DFT results

crystal  space group  system  functional  result
B20 manganese silicide  -  (001) surface plane, film 8.9 angstroms in thickness  PBEsol  density of states within about 0.2 eV of the Fermi level 0.604 states/eV per atom; spin polarisation near the Fermi level -32.00 %; largest spin moment on one atom 2.434 μB
titanium digermanide  Immm  (010) surface plane, film 5.3 angstroms in thickness  optB86b-vdW  density of states within about 0.2 eV of the Fermi level 0.731 states/eV per atom